Computed values

DFT (r2SCAN) gives LaCo2Ga2 (space group I4/mmm) a largest on-site spin moment (sphere-integrated) of 1.35 μ_B. DFT (r2SCAN) predicts that FeCuSn₄ (space group I4/mcm) has a largest on-site spin moment (sphere-integrated) of 2.37 μ_B. DFT (r2SCAN) gives MoFeGaC (space group P-3m1) a largest on-site spin moment (sphere-integrated) of 1.83 μ_B. r2SCAN+U gives Bi₂AlCrO₆ (space group R3) a largest on-site spin moment (sphere-integrated) of 2.41 μ_B.